Calculated properties

Within r2SCAN meta-GGA, MnAgZn2 in Fm-3m is found to have a wavelength of the reflectance dip of 510 nm and a R_min at the reflectivity dip of 36 %.
Ca₄Pt₂Au intermetallic in R-3m was studied in r2SCAN meta-GGA, where its wavelength of the reflectance dip equals 580 nm and its R_min at the reflectivity dip equals 41 %.
the copper tantalum sulfide CuTaS₂ in P6₃mc was studied in r2SCAN meta-GGA, where its wavelength of the reflectance dip equals 400 nm and its R_min at the reflectivity dip equals 31 %.
Within r2SCAN meta-GGA, the gallium tantalum selenide GaTaSe₂ in P-6m2 is found to have a wavelength of the reflectance dip of 700 nm and a R_min at the reflectivity dip of 27 %.
Within r2SCAN meta-GGA, SrPdZnSn2 in P4/nmm is found to have a wavelength of the reflectance dip of 560 nm and a R_min at the reflectivity dip of 42 %.
Ti₅C₄O in Immm was studied in r2SCAN meta-GGA, where its wavelength of the reflectance dip equals 660 nm and its R_min at the reflectivity dip equals 33 %.
SrMg₂Pt₂ intermetallic in I4/mmm was studied in r2SCAN meta-GGA, where its wavelength of the reflectance dip equals 650 nm and its R_min at the reflectivity dip equals 45 %.
BaAg₃Ga intermetallic in Fmm2 was studied in r2SCAN meta-GGA, where its wavelength of the reflectance dip equals 560 nm and its R_min at the reflectivity dip equals 61 %.